{"compound": "EuAl3(BO3)4", "space_group": "C2", "system": "(110) surface plane, O-terminated, with O, B and EuO beneath", "method": "DFT-r2SCAN", "electron work function [eV]": 6.58}
{"compound": "ε-Ti2N", "space_group": "P4_2/mnm", "system": "(100) surface plane, Ti-terminated, with N beneath", "method": "DFT-r2SCAN", "electron work function [eV]": 3.44}
{"compound": "Ba-Zn-Bi compound BaZnBi2", "space_group": "I4/mmm", "system": "(103) surface plane, terminated by a half layer of Bi, with Ba beneath", "method": "r2SCAN+rVV10", "electron work function [eV]": 3.21}
{"compound": "CaRu2GeP", "space_group": "I4mm", "system": "(101) surface plane, Ru-terminated, with P beneath", "method": "DFT-r2SCAN", "electron work function [eV]": 4.64}
{"compound": "Ti-Ir-Pt-In compound Ti3IrPtIn3", "space_group": "P-6", "system": "(10-10) surface plane, terminated by a half layer of TiIn, with In and Ir beneath", "method": "DFT-r2SCAN", "electron work function [eV]": 4.21}
{"compound": "Er-Mn-Al compound ErMn4Al8", "space_group": "I4/mmm", "system": "(100) surface plane, Al-terminated, with Al and 4 Mn beneath", "method": "DFT-r2SCAN", "electron work function [eV]": 4.46}
{"compound": "scandium cobalt silicide ScCo3Si2", "space_group": "P6/mmm", "system": "(0001) surface plane, terminated by a half layer of ScSi2, with 3 Co beneath", "method": "DFT-r2SCAN", "electron work function [eV]": 4.58}
{"compound": "Na4Si23", "space_group": "Pm-3n", "system": "(110) surface, ending in Si (out of NaSi) over Si", "method": "DFT-r2SCAN", "electron work function [eV]": 4.05}
{"compound": "BaPtAs2", "space_group": "Cmcm", "system": "(110) surface, ending in Ba over As", "method": "DFT-r2SCAN", "electron work function [eV]": 2.47}
{"compound": "thulium platinum silicide TmPt2Si2", "space_group": "I4/mmm", "system": "(001) surface plane, terminated by a half layer of Tm, with Si beneath", "method": "DFT-r2SCAN", "electron work function [eV]": 3.19}
{"compound": "CeRu4P12", "space_group": "Im-3", "system": "(110) surface, ending in half a plane of P over Ru2P2", "method": "DFT-r2SCAN", "electron work function [eV]": 4.77}
{"compound": "zirconium titanium nitride Zr2TiN", "space_group": "Immm", "system": "(101) surface plane, Zr-terminated, with TiN beneath", "method": "DFT-r2SCAN", "electron work function [eV]": 2.72}
{"compound": "Pd-Au-Bi compound PdAuBi2", "space_group": "P-3m1", "system": "(0001) surface plane, Au-terminated, with Bi beneath", "method": "DFT-r2SCAN", "electron work function [eV]": 4.46}
{"compound": "Li2MgIr", "space_group": "P-43m", "system": "(110) surface, ending in half a plane of Li over Li4Mg2Ir2", "method": "DFT-r2SCAN", "electron work function [eV]": 3.26}
{"compound": "Pd-Al compound PdAl", "space_group": "P2_13", "system": "(110) surface plane, Pd-terminated, with PdAl beneath", "method": "DFT-r2SCAN", "electron work function [eV]": 4.49}
{"compound": "Zr2Cu2Si2AsP", "space_group": "P4mm", "system": "(101) surface plane, As-terminated, with CuSi beneath", "method": "DFT-r2SCAN", "electron work function [eV]": 5.01}
{"compound": "Ca8Sb5Te", "space_group": "I-4", "system": "(301) surface plane, CaSb2-terminated, with 2 Ca beneath", "method": "r2SCAN+rVV10", "electron work function [eV]": 4.15}
{"compound": "platinum tin telluride PtSnTe", "space_group": "Pca2_1", "system": "(001) surface plane, Sn-terminated, with Pt beneath", "method": "DFT-r2SCAN", "electron work function [eV]": 4.49}
{"compound": "barium tantalum oxide Ba2TaO4", "space_group": "I4/mmm", "system": "(103) surface plane, terminated by a half layer of O, with O and Ba beneath", "method": "DFT-r2SCAN", "electron work function [eV]": 2.90}
{"compound": "Ca-Pt-Ag compound Ca2Pt2Ag", "space_group": "Immm", "system": "(101) surface plane, Ca-terminated, with 2 Pt beneath", "method": "DFT-r2SCAN", "electron work function [eV]": 2.37}
{"compound": "Sc-Mg-Co compound Sc5MgCo4", "space_group": "P4/mmm", "system": "(100) surface plane, terminated by Co (out of MgCo4), with 5 Sc beneath", "method": "DFT-r2SCAN", "electron work function [eV]": 3.54}
{"compound": "VRh3", "space_group": "Pm-3m", "system": "(100) surface, ending in VRh over 2 Rh", "method": "DFT-r2SCAN", "electron work function [eV]": 4.90}
{"compound": "Co-Pd-Cu compound CoPd3Cu2", "space_group": "P4/mmm", "system": "(001) surface plane, Pd-terminated, with Cu, Pd and Co beneath", "method": "DFT-r2SCAN", "electron work function [eV]": 5.05}
{"compound": "neodymium telluride Nd2Te5", "space_group": "Cmcm", "system": "(010) surface plane, terminated by 2 Te, with Nd and Te beneath", "method": "r2SCAN+rVV10", "electron work function [eV]": 5.08}